Simulation summary

[TM] α2-Ti3Al: calculated gap between filled and empty levels = 0.000 eV